First-principles data

r²SCAN+U run on corundum-type Co2O3(0001) slab, on: cation finished: ΔE_ads(NH3) at a metal/metalloid cation site = -0.95 eV
r²SCAN+U run on V4O9(100) slab [C2/c, No. 15], on: cation finished: ΔE_ads(NH3) at a metal/metalloid cation site = -1.65 eV
r2SCAN run on TiO2 [C2/m], (201) surface, on: cation finished: ΔE_ads(NH3) at a metal/metalloid cation site = -1.03 eV
r2SCAN run on ZnTi5Nb6O26(001) slab [P2/m, No. 10], on: cation finished: ΔE_ads(NH3) at a metal/metalloid cation site = -0.97 eV